First-principles data

| compound | case | theory | remark | result |
|---|---|---|---|---|
| reaction cyclo[CH2CH2CH2CHCHCH]* → chd* + H* on Ru/Si-terminated CsCl-type RuSi(110) | chd: 1,3-cyclohexadiene | optB88-vdW//rev-vdW-DF2 | the same calculation in rev-vdW-DF2 missed its lab check | activation barrier relative to the adsorbed reactant 0.85 eV |
| clean (110) surface of tungsten | reaction HfCl4 → HfCl3* + Cl* at a full inhibitor layer of hexanethiol (bound by HexSH → C6H13S* + ½ H2; 6.1 per nm²), less one molecule per cell,, 1.48 nm² cell | rev-vdW-DF2//r2SCAN+rVV10 | not checked against measurements; the inhibitors move aside, over an unknown barrier; the reference layer relaxed to a lower form | adsorbed-product state energy with respect to the isolated reactants -0.51 eV |
| bilayer of WSSe (Se-W-S from the bottom) on MoSSe (Se-Mo-S from the bottom) midway between AbA BaB and AbA CbC stacking | sites lettered from the bottom, anions in capitals, strained to a common lattice | HSE06-D3(BJ) on r2SCAN+rVV10 geometries | not checked against measurements | ΔV (top vacuum − bottom vacuum) -1447.6 mV |
| Al at the Σ17 (530)[001] symmetric tilt grain boundary in bcc Mo | one solute atom per 0.87 nm² | RPBE | only its sign in r2SCAN was checked against measurements | Rice-Wang change in work of separation per solute atom, solute at its most stable site on either fracture surface (negative if embrittling) -0.97 eV |
| a single Cu adatom at a close-packed step, with Al in every second site of its edge, of Cu(100) | - | transition-state theory on RPBE with r2SCAN+rVV10's prefactor | the same calculation in r2SCAN+rVV10 missed its lab check on barriers; the added element's arrangement is assumed | rate constant k(25 °C) per path for terrace hops 8400 s⁻¹; rate constant k(100 °C) per path for terrace hops 460000 s⁻¹; rate constant k(250 °C) per path for terrace hops 4.3e+07 s⁻¹; rate constant k(400 °C) per path for terrace hops 5.4e+08 s⁻¹ |
| amorphous oxide with a metal composition of In:Ga:Zn = 2:3:1 | O atom (bonded to 2 Ga and 2 Zn; 2.64 Å from the defect) at interstitial H (charge -1; as H on metal; nearest metals Zn at 1.6 Å, Ga at 1.9 Å, Zn at 2.3 Å, Ga at 2.8 Å and Ga at 3.0 Å) | DFT (r2SCAN) | such values missed their lab check; a learned potential made the glass; usually not the lowest form at this charge; the sign means little, as η is near 1 | C_Q(¹⁷O) -1.49 MHz; EFG asymmetry parameter η 0.96 |
| amorphous oxide with a metal composition of In:Ga:Zn = 3:1:2 | In atom (bonded to 5 O at 2.07 to 2.26 Å), defect-free, quenched sample 4 | LAK on r2SCAN geometries | such values missed their lab check, which had only other elements; a learned potential made the glass | ¹¹⁵In quadrupolar coupling constant C_Q 327 MHz |
| elementary step HCHO* + * → CH₂* + O* on Ru(101̄5) | - | optB88-vdW//rev-vdW-DF2 | not checked against measurements | ΔrE for separately adsorbed species -0.84 eV |
| dried amorphous SiO₂ with 1.4 × 10¹⁴ free OH/cm² and strained, exposed surface Si | reaction O-H* + Ru(tmm)(CO)3 → O-Ru(CO)3(tmm·H)* (Ru(tmm)(CO)3 = tricarbonyl(trimethylenemethane)ruthenium), 1.45 nm² cell | rev-vdW-DF2//r2SCAN+rVV10 | r2SCAN+rVV10 missed its lab check on barriers; a lower path may exist; one patch of a glass that a learned potential made; the saddle covers only part of the step; the saddle may be that of another motion; the slab has a lower form | ΔE‡ (from the adsorbed state) 0.83 eV; transition-state energy relative to the separated reactants 0.28 eV |
| amorphous-phase Nb₂O₅ | reaction Nb-O + H2O → Nb-OH + H-O of one molecule with one Nb-O bond, at one 2 Å bond picked as typical, with the attacked Nb bonded to 6 O, and the leaving O to 2 Nb at an angle of 163° to the bond | transition-state theory on r2SCAN+rVV10 | not checked against measurements; a learned potential made the glass; other bonds change too; includes the molecule's move from another atom, where it may react more easily; rough, as the saddle's unstable mode wasn't resolved; the attacked bond doesn't fully break; no tunnelling or back reaction | log10 of the attempt frequency in s⁻¹ at 25 °C, including the zero-point energy factor 13.2; log10 of the attempt frequency in s⁻¹ at 400 °C, including the zero-point energy factor 12.8; log10 of the attempt frequency in s⁻¹ at 900 °C, including the zero-point energy factor 12.7 |
| amorphous oxide with a metal composition of In:Ga:Zn = 2:1:3 | Zn atom (bonded to 4 O; to 5 O without the defect; 2.39 Å from the defect) at an O vacancy (charge 0; the missing O was bonded to 1 In and 2 Zn; nearest metals In at 1.2 Å, Zn at 2.3 Å, Zn at 2.4 Å, In at 3.0 Å and Zn at 3.1 Å) | HSE06 on r2SCAN geometries | such values missed their lab check; a learned potential made the glass; includes a lasting rearrangement of the glass | ⁶⁷Zn NQCC (C_Q) 49.9 MHz |
| gaseous RuH2 | name: ruthenium dihydride | binary-encounter-Bethe (BEB) theory on Hartree-Fock orbitals with an ωB97M-V threshold | not checked against measurements; Hartree-Fock's electronic state may differ from DFT's | peak value of the total electron ionisation cross-section Q_ion 7.13 Å²; electron ionization (EI) cross-section peak energy 67 eV |
| InGaZnO₄ with an amorphous structure | O atom (bonded to 3 In and 1 Zn; 3.28 Å from the defect) at an O vacancy holding two H (charge +2; as one H on metal and a hydroxyl; the missing O was bonded to 1 Ga and 3 Zn; nearest metals Zn at 1.8 Å, Zn at 1.9 Å, Zn at 2.7 Å, Ga at 3.1 Å and In at 3.4 Å) | DFT (r2SCAN) | such values missed their lab check; a learned potential made the glass | C_Q(¹⁷O) -3.42 MHz; EFG asymmetry parameter η 0.32 |
| bare rhenium (0001) facet | etch step CCl4(g) → CCl3 (on 2 Re) + Cl (on 3 Re), where the CCl3 is held only through its Cl, with no bond from its C to the surface (CCl4 breaking its C-Cl bond), 1.05 nm² cell | r2SCAN+rVV10 | - | ZPE correction to the activation energy from the adsorbed state -0.02 eV; ZPE correction to the transition-state energy (vs. separated reactants) -0.03 eV; ΔZPE of adsorption before reaction -0.01 eV |
| wet chemical oxidation of the Si-Ge bond in SiGe (cluster model Si(GeH₃)₂F-GeH₃) by HO₂⁻ in water | 3 further explicit waters, etchant at 1 mol/L, multistep oxidation | ωB97M-V/SMD//B3LYP-D4 | this method missed its lab check | Eel(reactant complex) − Eel(separated reactants) -36.6 kJ/mol; electronic energy of INT (adduct) relative to infinitely separated reactants -93.0 kJ/mol; electronic energy of the second transition state relative to the separated reactants (Ge-O forms, Si-Ge breaks, O-O breaks and H transfer) -56.0 kJ/mol; electronic energy of the product complex relative to the isolated reactants -514.4 kJ/mol |
| the gas-phase ion-pair formation e⁻ + butyrolactone → C4H5O2⁺ (SMILES O=C1[CH]CCO1) (rearranged) + H⁻ + e⁻ | parent molecule: γ-butyrolactone | B2GP-PLYP-D3(BJ)//ωB97X-D3(BJ) | not checked against measurements | reaction threshold energy from thermochemistry at 0 K 11.92 eV |